DFT results

DFT-HSE06 predicts that Al on Si's site next to C on Si's site in β-Si3N4 [P63/m] (net spin 0 μB at charge -1 and 1 μB at charge -2) (remark: the pair isn't bound at some charges; such values missed their lab check) has a Franck–Condon relaxation energy in charge state -1 after a vertical transition from charge state -2 of 1.29 eV, an electron–phonon coupling strength (Huang–Rhys factor) in charge state -1, from the geometry of charge state -2 of 18, an effective phonon energy at charge -1, -1/-2 configuration coordinate of 67 meV, an effective phonon energy at charge -2, -1/-2 configuration coordinate of 39 meV and a photoluminescence linewidth at 0 K for recombination of a valence-band hole with the defect in charge state -2 of 0.45 eV.

HISS predicts that oxygen-site nitrogen in HZO (HfZrO4) [Pc] (1Hf+2Zr-coordinated O site (mean 2.11 Å), net spin polarization 0 μB in the +3 charge state and 1 μB in the +2 charge state, +2 state taken in its metastable configuration) (remark: it has rearranged away from the named sites; a lower electronic state was found; such values missed their lab check) has a Franck–Condon relaxation energy in charge state +3 after a vertical transition from charge state +2 of 2.72 eV and a Franck–Condon relaxation energy in charge state +2 after a vertical transition from charge state +3 of 3.87 eV.